oxygen-vacancy–fluorine complex near the interface of an amorphous HfO2 film on amorphous InGaZnO4, a-HfO2 side of interface 1, d = 5.7 Å | r2SCAN meta-GGA (remark: one site in one model; a lower structure may be missing; not checked against measurements) | E_bind (> 0 if bound) relative to interstitial F 5.5 Å into amorphous HfO2, EF at VBM (a-InGaZnO4) 1.23 eV | F dissociation energy to interstitial F 5.5 Å into a-HfO2, EF at mid-gap of a-InGaZnO4 1.23 eV